Crystal & Space group & System & Functional & Remark & Result & observed \\
\hline
NiCu5 & Cmmm & - & HISS & - & density of states within about 0.2 eV of the Fermi level 0.218 states/eV per atom & - \\
NbSi2O6 & P-31m & - & MACE-MPA-0 (machine-learned potential) & - & lowest optical phonon at the zone centre (negative if imaginary) 202.1 cm⁻¹ & - \\
titanium gallium nitride Ti$_3$GaN & Cmcm & - & DFT-PBEsol & without LO-TO splitting & highest zone-center phonon 620 cm-1 & - \\
potassium lanthanum ruthenium oxide KLaRu$_2$O$_6$ & C2/m & - & DFT-PBEsol & - & magnetic moment 0.4 μB/atom & - \\
Ca1 N1 O2 Ta1 & Imma & - & SevenNet-0 (machine-learned potential) & - & formation energy -2.4 eV/atom & - \\
Al5 As4 In1 N2 & P3m1 & - & WC & - & volume 19 Å³/atom & - \\
rocksalt InP & - & uniaxial [110] strain of +2.4% & DFT (LDA) & - & density of states within about 0.2 eV of the Fermi level 0.542 states/eV per atom; mean Fermi velocity 7.500 10⁵ m/s; uniaxial stress, positive in tension 1.963 GPa & - \\
B1 Be2 Cl2 K1 O3 & R32 & - & SCAN & - & hole mass (harmonic mean over directions) 2.065 m_e & - \\
nickel carbide Ni$_3$C & R$\bar{3}$c & - & rSCAN & doubtful: it includes the strain energy of another functional's geometry & formation energy 0.0 eV/atom & Ni3C (hexagonal, R-3c): formation enthalpy = 36 kJ/mol (298 K) \\
niobium molybdenum tin germanide Nb$_3$Mo$_3$SnGe & R3 & - & r2SCAN+rVV10 & - & volume 17 Å³/atom & - \\
stannite-type Ag$_2$ZnSnS$_4$ & - & - & DFT-HSE06 & - & calculated smallest direct gap 1.442 eV & - \\
cesium potassium osmium oxide CsKOsO$_4$ & I$\bar{4}$ & - & SOGGA11-X & - & calculated band gap 4.5 eV & - \\